Computed values

| formula | space group | method | result |
|---|---|---|---|
| C6H4Ag2N4 | P21/c | r²SCAN+rVV10 | ⟨V_Bader⟩(Ag) 22.1 Å3; ⟨V_Bader⟩(C) 9.9 Å3; ⟨V_Bader⟩(N) 11.5 Å3; ⟨V_Bader⟩(H) 5.9 Å3 |
| Mg4PdAg5 | C2/m | r²SCAN | ⟨V_Bader⟩(Mg) 6.1 Å3; ⟨V_Bader⟩(Pd) 26.5 Å3; ⟨V_Bader⟩(Ag) 24.6 Å3 |